Simulation summary

According to r2SCAN, Ta at the (10-12)[1-210] symmetric tilt grain boundary in hcp Ru (one solute atom per 0.69 nm²) (remark: this method missed its lab check) has a segregation energy at the most stable site, relative to a substitutional site in bulk Ru (negative = favorable segregation) of -0.51 eV. At the B2GP-PLYP-D3(BJ)//ωB97X-D3(BJ) level, the O-loss channel forming TaOCl⁻ in DEA to gaseous TaO₂Cl (remark: not checked against measurements) shows a thermochemical threshold at 0 K of 5.26 eV. According to BEEF-vdW on rev-vdW-DF2 geometries, an ordered monolayer of the thiol C8H18S (R-SH → RS* + H*, R = octyl, H* on a surface anion) on clean Cu₂O(111) surface (remark: not checked against measurements; a non-stoichiometric surface may be more stable; a small difference, which magnifies errors; at one density or more, the molecules pull a cation off the surface, and may etch it; at one density or more, includes a rearrangement of the surface) has a differential reaction energy per molecule from 3.23 to 4.84 molecules/nm² (negative = favorable) of -1.6 eV. According to PBEsol, an unsupported nanowire of diameter 0.46 nm with its axis along [110], made of cobalt monoaluminide in Pm3̄m, No. 221 (periodic Al₃Co₃ cell of 6 atoms, current parallel to the wire, at 300 K) (remark: not checked against measurements; partly reconstructed from the ideal cut) has a Sharvin conductance of 2.00 G₀, an area-normalized ballistic conductance of 0.917 ×10¹⁵ S/m², a ballistic conductance per area normalized to the bulk value of 2.10, a ratio of electrical conductivity to that of the bulk for a common constant relaxation time of 2.44 and a relative contribution of the majority spin channel to the total ballistic conductance of 75 %. According to DD-PBE0 on HSE06 geometries, the C-H pair (C_Si–Hᵢ) in zinc blende SiGe (an ordered alloy, charge 0, spin 1/2, about C3v symmetry, nucleus: Ge with 4 Si at 2.40 to 2.41 Å, 3.92 Å from the atom with the most spin, mean of 6 alike) has a Voronoi spin population of the atom of 0.004 electrons. At the binary-encounter-Bethe (BEB) theory on Hartree-Fock orbitals with an ωB97M-V threshold level, gaseous MoO2Cl(OEt) (name: chloro(ethoxo)dioxomolybdenum) (remark: not checked against measurements; Hartree-Fock's electronic state may differ from DFT's) shows a total electron impact ionisation cross-section at 100 eV of 14.8 Å², a total electron impact ionisation cross-section at 200 eV of 12.5 Å², a total electron impact ionisation cross-section at 500 eV of 7.66 Å² and a total electron impact ionisation cross-section at 1000 eV of 4.73 Å². According to B2GP-PLYP-D3(BJ)//ωB97X-D3(BJ), the gas-phase ion-pair formation e⁻ + SnH2Ph → SnH2⁺ (as loosely held pieces) + Ph⁻ + e⁻ (remark: not checked against measurements) has a thermochemical threshold at 0 K of 8.79 eV. At the transition-state theory on rev-vdW-DF2//r2SCAN+rVV10 level, the etch step (*O)3SiF + HCl(g) → (*O)2SiClF + *OH (HCl breaking the Si-O back bond) on amorphous SiO2 with 1.4 free OH per nm² (at the Si that starts bonded to F at 1.58, O at 1.63, O at 1.63 and O at 1.65 Å, whose 1.65 Å bond breaks, 1.45 nm² cell) (remark: r2SCAN+rVV10 missed its lab check on barriers; one patch of a glass that a learned potential made; one site of one small amorphous model; other bonds change too; the surface is metastable, as it has a lower form) shows a log10 of the elementary-step rate per free surface site in s⁻¹ from the gas at p = 1 Torr and T = 25 °C of -13.7, a log10 of the elementary-step rate per free surface site in s⁻¹ from the gas at p = 1 Torr and T = 250 °C of -6.9, a log10 of the elementary-step rate per free surface site in s⁻¹ from the gas at p = 1 Torr and T = 600 °C of -3.2, a common logarithm of the rate coefficient in s⁻¹ for crossing the barrier from the adsorbed state at 25 °C of -10.7, a common logarithm of the rate coefficient in s⁻¹ for crossing the barrier from the adsorbed state at 250 °C of -0.9 and a common logarithm of the rate coefficient in s⁻¹ for crossing the barrier from the adsorbed state at 600 °C of 4.3. At the PBE0-D3(BJ)/SMD//B3LYP-D4 with 12 explicit outer waters level, the ligand exchange [ZrCl(OH)₃(H₂O)₂] + Cl⁻ + H⁺ ⇌ [ZrCl₂(OH)₂(H₂O)₂] + H₂O in water (remark: not checked against measurements, and ωB97M-V/SMD's mean absolute error on binding constants is 1.8 log units) shows a common logarithm of the reaction equilibrium constant at 25 °C of -0.2. At the CCSD(T)//PBE0-D3(BJ) level, the gas-phase reaction Ca(OEt)2 → Ca(OEt) + OEt (remark: not checked against measurements) shows a bond dissociation enthalpy at 298 K of 406.8 kJ mol⁻¹. At the RPBE level, W at a Cu site of the [001] Σ5 (310) symmetric tilt grain boundary in θ-CuAl₂ (one solute per 0.91 nm² of boundary area) (remark: not checked against measurements) shows a Δ(2γ_int) per solute atom in the Rice-Wang model, solute in the as-cleaved position (negative = embrittling) of 0.45 eV. At the DD-PBE0 level, interstitial H in amorphous In-Ga-Zn oxide (In:Ga:Zn = 2:2:1) (32 sampled sites that can trap electrons, Fermi level at the conduction band minimum) (remark: a learned potential made the glass) shows a fraction of sites with stable charge state +1 of 84 % and a fraction of sites with stable charge state -1 of 16 %. According to r2SCAN + SOC, LaPtSi₂ in Cmcm, No. 63 (at the r2SCAN equilibrium geometry, lattice constants ordered c < a < b) has a mean Fermi velocity vF of 6.76 ×10⁵ m/s. According to r2SCAN, tetragonal (P42/nmc) Hf0.5Zr0.5O2 with Sc on 6.25% of the cation sites and compensating vacancies on 1.56% of the O sites (clamped to the polar phase's (111) plane at +3% biaxial strain, in its own lowest orientation, one quasi-random Hf15Zr15Sc2O63 cell) (remark: not checked against measurements; the tetragonal cell is distorted, and is tetragonal only on average) has a minimum pseudocubic lattice parameter of 5.123 Å, an intermediate pseudo-cubic cell parameter of 5.133 Å and a max(apc, bpc, cpc) of 5.260 Å. According to r2SCAN + SOC, YCo₂Si₂ in I4/mmm, No. 139 (remark: not checked against measurements) has a G/A (ballistic) across (001) of 0.594 ×10¹⁵ S/m², a G/A (ballistic) across (100) of 0.438 ×10¹⁵ S/m², a G/A (ballistic) across (110) of 0.426 ×10¹⁵ S/m², a G/A (ballistic) across (101) of 0.470 ×10¹⁵ S/m², a G/A (ballistic) across (111) of 0.451 ×10¹⁵ S/m² and an average Sharvin conductance per unit area over all plane orientations of 0.502 ×10¹⁵ S/m². At the LDA level, polar orthorhombic (Pca21) ZrO2 with Al on 6.25% of the cation sites, Ga on 6.25% of the cation sites and compensating vacancies on 3.12% of the O sites (stress-free, one quasi-random Zr28Al2Ga2O62 cell, uniform polarization reversal with oxygen crossing the cation planes, through Pbcm) (remark: not checked against measurements; the polar phase is strongly distorted; includes an atom's hop to another site) shows a ferroelectric switching barrier of 132.1 meV per formula unit, an energy difference between the reversed and initial states at fixed dopant positions of 23.3 meV per formula unit and a switched charge density along c divided by two (Ps) of 78.5 μC cm⁻².